DFT results

- intermetallic CaTaIr (P4/nmm), (100) surface plane, 11.1 Å film: r2SCAN surface energy 1.67 J m-2